First-principles data

formula, case, functional, remark, result
GaN (gallium nitride), "Ir interstitial (Irᵢ), charge 0, spin 1/2, about Cs symmetry, nucleus: Ir with 3 N at 1.99 to 2.44 Å and 5 Ga at 2.21 to 2.58 Å, part of the defect and with the most spin", HSE06, "transition-metal guests' couplings missed their lab check; much of the isotropic part may be the PAW potential's error; the PAW potential made test molecules' isotropic parts too large; the orbital term is left out, and may be large; the isotropic part lacks core polarization; in a test radical the isotropic part was over 25% off the all-electron value", principal ¹⁹³Ir hyperfine value (smallest in size) -31.7 MHz; principal ¹⁹³Ir hyperfine value (middle in size) -51.2 MHz; principal ¹⁹³Ir hyperfine value (largest in size) -93.5 MHz
β-silicon nitride, "O replacing N adjacent to the H interstitial (O(N)–Hᵢ), on the N site with 3 Si neighbours at a mean 1.73 Å, net spin 0 μB at charge +2 and 1 μB at charge +1", HISS, "one charge is never the lowest (negative U); the pair isn't bound at some charges; the carrier changes its orbital on the way; such barriers missed their lab check, and real ones can be far lower", classical capture barrier from the configuration-coordinate curves (hole capture at charge +1) 1.78 eV
4H-silicon carbide, "F replacing C adjacent to the O interstitial (F(C)–Oᵢ), 4H polytype, charge 0, Cs symmetry, local vibrational mode: the only one, an asymmetric Si-O-Si stretch", RPBE at r²SCAN's lattice, may lie within the host's longitudinal optical band, "harmonic wavenumber (96-site cell, one k-point) 985 cm-1"
indium segregated at the Cu(111)∥Al-terminated wz-AlN(0001) coincidence interface, "substituting on the most compressed Cu site, one solute atom per 0.72 nm², matched at 13:9 surface cells, rotated by 13.9°, AlN strained by -2.2% and -2.2%", r²SCAN, "not checked against measurements; an idealized interface, with no sites tried inside the AlN", segregation energy from a substitutional site in bulk Cu (negative if bound) 0.11 eV